Crystal  Space group  System  Theory  Remark  Result
tetragonal AgNi2Si  P4/mmm, No. 123  (110) surface, 9.7 Å thick  LDA  -  electronic DOS in a window of about ±0.2 eV centered on the Fermi energy 0.406 states/eV per atom
monoclinic Pt3TiSSe7  Cm, No. 8  neutral Pt vacancy (site 1 of 3), 24-atom supercell, referenced to the pure elements  SCAN+rVV10  doubtful: it includes the strain energy of another functional's geometry  defect formation energy 3.52 eV